formula  method  remark  shortest adatom–N bond length at the saddle point of the hop with the lowest activation energy [angstrom]  Δz from the clean surface's topmost atom, at the saddle point of the hop with the lowest activation energy [angstrom]  q_Bader(TS), lowest-barrier hop [e]  adatom local spin magnetic moment, magnitude, by Hirshfeld analysis at the saddle of the minimum-barrier hop [Bohr magnetons]
lone P ad-atom directly on GaN(10-10), with no layer in between  r2SCAN+rVV10  may depend on the cell and k-mesh  1.81  1.34  0.63  0.09